At the r2SCAN level, cubic ScAl$_3$ (#221) (L12 structure, under a constant hydrostatic tension of 2 GPa, in shear on (111) along [11-2], other stresses relaxed, stress and strain counted from the hydrostatic state) shows a strain enthalpy ΔH at shear strain γ = 1.4% of 0.8 meV/atom, a strain enthalpy ΔH at shear strain γ = 3.5% of 5.1 meV/atom, a strain enthalpy ΔH at shear strain γ = 7% of 19.4 meV/atom, a strain enthalpy ΔH at shear strain γ = 10.5% of 39.8 meV/atom, a strain enthalpy ΔH at shear strain γ = 12.2% of 51.1 meV/atom and a strain enthalpy ΔH at shear strain γ = 14% of 62.5 meV/atom.
At the r2SCAN level, cubic AlAs (#216) (under a constant hydrostatic pressure of 4 GPa, in shear on (111) along [11-2], other stresses relaxed, stress and strain counted from the hydrostatic state) shows a strain enthalpy ΔH at shear strain γ = 21% of 82.4 meV/atom, a strain enthalpy ΔH at shear strain γ = 24.5% of 107.0 meV/atom, a strain enthalpy ΔH at shear strain γ = 28% of 133.4 meV/atom, a strain enthalpy ΔH at shear strain γ = 31.5% of 161.2 meV/atom, a strain enthalpy ΔH at shear strain γ = 35% of 189.6 meV/atom and a strain enthalpy ΔH at shear strain γ = 38.5% of 218.3 meV/atom.